[HSE06-D3(BJ)//r2SCAN+rVV10] a-SiO2 with 4.1 Si-CH3 groups/nm², etch step (*O)3Si(CH3) + HF(g) + NH3(g) → (*O)2SiF(CH3) + *OH + NH3(g) (HF breaking the Si-O back bond, with NH3 as the proton's relay), at the Si that starts bonded to O at 1.61, O at 1.64, O at 1.66 and C at 1.84 Å, whose 1.66 Å bond breaks, 1.45 nm² cell (remark: not checked against measurements; one patch of a glass that a learned potential made; one site of one small amorphous model): E_coads (both molecules before reaction, negative when bound) = -1.21 eV, ΔE on going from isolated reactants to isolated products at the preferred site among those tested = -1.81 eV
[r2SCAN+rVV10] wurtzite ZnO with Be on 25% of the cation sites, (0001) film at -1% biaxial strain, one quasi-random Zn36Be12O48 cell (remark: not checked against measurements): unit-cell dimension a = 3.058 Å, lattice parameter c = 5.022 Å
[DFT-HSE06] a-InGaZnO4 at a low density of 4.75 g/cm³, O vacancy (charge +1; the missing O was bonded to 2 Ga and 1 Zn; nearest metals Ga at 1.7 Å, Ga at 1.9 Å, Zn at 2.3 Å, Ga at 3.6 Å and In at 3.8 Å) (remark: not checked against measurements; a learned potential made the glass): energy with respect to the mean of the two adjacent charge states (positive means this state is never stable) = 0.82 eV
[DFT-r2SCAN] Al in Fm-3m, Cu-O pair (Cu on Al's site and interstitial O), 108-site supercell, 4.43 Å apart, sharing 1 host neighbour, O beside 4 Al: shortest oxygen-aluminum distance = 1.86 Å
[rev-vdW-DF2] hydroxylated monoclinic ZrO2(-111), with 2.3 terminal OH, 2.3 bridging OH and 2.3 H2O per nm², band of the O-H stretch of OH bonded to Zr (3 modes per cell), 1.3 nm² cell (remark: not checked against measurements): per-cell infrared absorption intensity for light polarized normal to the surface = 20 km/mol
[BEEF-vdW on rev-vdW-DF2 geometries] bare (101)-oriented anatase TiO2 substrate, ordered monolayer of the sulfonic acid C12H26O3S (R-SO3H → RSO3* + H*, R = dodecyl, H* on a surface anion), 5.17 molecules per nm², 2 per cell (remark: this kind of calculation missed its lab check; such changes were mostly too negative): Φ_coated − Φ_uncoated (step in E_vac at zero band bending) = -0.79 eV
[PBE0-D3(BJ)/SMD//B3LYP-D4] the aqueous cleavage of the Si-Cl bond of SiCl3-Cl by HF2⁻, 3 further explicit waters, etchant at 1 mol/L, an alternative to the lowest path found, associative path (remark: this method missed its lab check): Gibbs free energy barrier at 25 °C (largest rise from the reactants or any preceding minimum) = 56.3 kJ mol⁻¹
[PBEsol with a finer k-mesh on r2SCAN+rVV10 geometries] W/o-Hf0.5Zr0.5O2/W stack in short circuit ((001)-oriented Pca2_1 film, (110)-oriented metal), 8 cation planes thick, ordered alloy, bcc W strained to fit the film, abrupt single-domain model, polarization counted from cubic fluorite, with 1/2 O removed for each outermost cation at its top interface, polarized toward the top interface (remark: not checked against measurements; includes any change in the interface's reconstruction): uncorrected ΔE_red (stoichiometric → reduced interface, vs. O2 at 0 K) = 4.52 eV per O removed
[LAK + Boltzmann transport] fcc Ir(100) slab with one F adsorbate atom per surface supercell, 118 Å² surface cell (remark: the same calculation in r2SCAN missed its lab check): surface diffuseness 1 − p (0 = fully specular) = 0.380, one surface's contribution to (ρ − ρ0)d in a thick film = 2.85 μΩ cm nm, defect cross-section for diffuse scattering = 13.5 Å², Δ(ρt)/nd with nd in nm⁻² (clean surface as reference) = 1.01 μΩ cm nm
[optB88-vdW//rev-vdW-DF2] loss of one H atom from adsorbed CH3CHCHC(CH3)O to the Al/Ni-terminated NiAl(110) surface, leaving CH3CCHC(CH3)O* and H* (remark: the same calculation in rev-vdW-DF2 missed its lab check): Ea from the adsorbed reactant = 0.90 eV, TS energy vs. gas-phase reactant = -0.44 eV
[rev-vdW-DF2] Mo(C2H4)Cl3_ads on molybdenum (110): C-C bond length of the adsorbed species = 1.51 Å, intra-adsorbate C–H bond length = 1.14 Å, maximum Mo-Cl bond length within the adsorbate = 2.66 Å
[r2SCAN ΔSCF on r2SCAN+rVV10 geometries] bare alpha-Al2O3 (0001), surface O atom (bonded to 3 Al, and to Al of the adsorbate; level with the adsorbate-free surface's top heavy atom; one of 3 alike) beside reacted AlHMe2 (split into CH3Al (on O), H (on Al) and CH3 (on Al)), coverage 0.73 per nm² (remark: its lab check passed, but had no case like this; other products may be lower): O 1s BE (vs. E_vac of the adsorbate-free surface, one-point calibration to experiment) = 536.15 eV, ΔEB(O 1s) relative to the substrate line = 0.81 eV, initial-state component of the O 1s binding energy shift with respect to the substrate line = 0.65 eV, ΔBE_final(O 1s) vs. substrate peak = 0.16 eV
[PBEsol on r2SCAN+rVV10 geometries] polar orthorhombic Pca2₁ HfO2 with Al on an Hf site paired with a vacant O site at the 180° domain wall on (100), with the tetragonal pattern reversed and the polar layers in register, charge +1, defect at (0, 0, 0) and (0.25, -0.25, -0.25) of the non-polar parent's cell, 3-fold O site, one defect per 51 Å² of wall, wall moving with oxygen crossing the cation plane (remark: not checked against measurements): energy barrier for moving the defect-free domain wall over the same wall area = 0.103 eV
[DFT-r2SCAN] O in fcc Rh at the Σ = 11 symmetric tilt boundary, GB plane (113), rotation axis [1-10], most stable interstitial site, one solute atom per 0.84 nm² (remark: this method missed its lab check): impurity segregation energy, bulk Rh interstitial site as zero (negative = exothermic segregation) = -0.64 eV
[HSE06 on r2SCAN geometries] a-InGaZnO (In:Ga:Zn = 3:1:2), H atom (of a hydroxyl; nearest O at 0.998 and 1.67 Å; its O has Zn at 1.97 Å (which has 5 O), In at 2.31 Å (5 O), In at 2.34 Å (5 O)) at interstitial H (charge +1; as a hydroxyl; nearest metals Zn at 2.3 Å, Zn at 2.3 Å, In at 2.6 Å, In at 2.9 Å and In at 3.0 Å) (remark: such values missed their lab check, which had only other elements; a learned potential made the glass): ²H NMR quadrupolar coupling parameter C_Q = 0.199 MHz, η (EFG) = 0.09
[optB88-vdW//rev-vdW-DF2] reaction Ti(N(CH3)2)2* → Ti(CH3NCH2)(N(CH3)2)* + H* on Al-terminated Al3Ti(110) (remark: this method puts whole depositions too far uphill; the program warned about an electronic state): reaction energy relative to isolated adsorbed species, without coadsorbate interactions = 0.22 eV
[transition-state theory on rev-vdW-DF2//r2SCAN+rVV10] clean W(110), Mo(C6H6)2 adsorbed on a full inhibitor layer of bis(dimethylamino)dimethylsilane (bound by SiMe2(NMe2)2 → SiC4H12N* + C2H6N*; 1.3 per nm²), 1.48 nm² cell (remark: not checked against measurements; a structure isn't fully relaxed; with estimated vibrations): Arrhenius E_des for intact molecular desorption at 250 °C = 0.39 eV, log10 of the rate coefficient for molecular desorption in s⁻¹ at 150 °C = 11.8, log10 of the rate coefficient for molecular desorption in s⁻¹ at 250 °C = 12.7
[B2GP-PLYP-D3(BJ)//ωB97X-D3(BJ)] dissociative electron capture by gaseous SbOBr2 to give SbOBr⁻ and atomic bromine (remark: not checked against measurements): Eth (thermochemical, 0 K) = -0.96 eV
[DFT-HSE06] single O2 molecule in an interstitial position in amorphous 1:3 In-Zn oxide, at a site beside a void where it rests at charge 0 as a triplet O2 molecule, with O bonded to no metal, and O bonded to no metal, Fermi level at the conduction band minimum, against O2 gas (remark: a learned potential made the glass; not checked against measurements, and a related check on crystals missed; without dispersion; one site in one model): defect formation energy, q = 0 = 1.39 eV, defect formation energy, q = -1 = 1.09 eV, defect formation energy, q = -2 = 0.72 eV
[DFT-r2SCAN] amorphous In-Ga-Zn oxide (In:Ga:Zn = 1:1:4), Zn atom (neighbours O at 1.97, 1.98, 1.99 and 2.01 Å; nearest metal Ga at 2.83 Å; 5.25 Å from the defect) at an O vacancy holding one H (charge 0; as H on metal; the missing O was bonded to 4 Zn; nearest metals Zn at 1.5 Å, Zn at 2.3 Å, Zn at 2.9 Å, Zn at 3.1 Å and Zn at 3.2 Å) (remark: not checked against measurements; a learned potential made the glass; it may ionize in a larger cell; the isotropic part lacks core polarization; this form is never the stable one in HSE06): ⁶⁷Zn Fermi contact coupling constant = 29.2 MHz, ⁶⁷Zn hyperfine principal value (smallest in magnitude) = 28.5 MHz, ⁶⁷Zn hyperfine coupling Ayy (intermediate-magnitude principal value) = 28.6 MHz, ⁶⁷Zn hyperfine principal value (largest in magnitude) = 30.4 MHz
[DFT-r2SCAN] β-trisilicon tetranitride, C atom occupying a Si lattice site next to a C atom occupying a Si lattice site, charge -4, C1 but nearly Cs symmetry, local vibrational mode: the highest of 5 found about its light atoms, an asymmetric N-C-C stretch (remark: the structure may be metastable in r2SCAN; further local modes may be missing): mode frequency (harmonic) = 2244 cm^-1, ω_harm (both defect ¹²C → ¹³C) = 2179 cm^-1, mode wavenumber in the harmonic approximation (one N 1.19 Å from the defect's C labelled as ¹⁵N rather than ¹⁴N) = 2225 cm^-1
[r2SCAN with spin–orbit coupling] InTe in Fm-3m, r2SCAN structure (remark: without dispersion, so weakly bound layers or chains may lie too far apart): ⟨vF⟩ = 10.7 ×10⁵ m/s
[DFT-HSE06] 4H-carborundum in No. 186, Ta atom occupying a Si lattice site, in its lowest form at each charge (remark: not checked against measurements): formation energy relative to the unstrained crystal at -1.5% hydrostatic volume strain, defect charge 0 = 185 meV, formation energy relative to the unstrained crystal at +1.5% hydrostatic volume strain, defect charge 0 = -180 meV, ΔE_form (-2% biaxial strain, (001) plane, q = 0) = 561 meV, ΔE_form (+2% biaxial strain, (001) plane, q = 0) = -568 meV, change in defect formation energy at -1% strain under uniaxial stress along [100] for charge state 0, most favorable orientation = 84 meV, change in defect formation energy at +1% strain under uniaxial stress along [100] for charge state 0, most favorable orientation = -139 meV
[DFT-r2SCAN] copper, B_i diffusion, path: the lowest for long-range travel: diffusion barrier = 0.94 eV